First-principles data

Calculations on an inhibitor layer of benzaldehyde (bound by benzaldehyde + H* → C7H7O*) on amorphous SiO2 with 4.1 OH/nm² (1.45 nm² cell) with r2SCAN+rVV10 (remark: this method missed its lab check on layers' densities and losses; one patch of a glass that a learned potential made; the slab has a lower form; this layer may not form) yield a saturation coverage θ_sat (filled until no sites remain or further molecules gain over 0.5 eV less than the first) of 3.4 molecules per nm².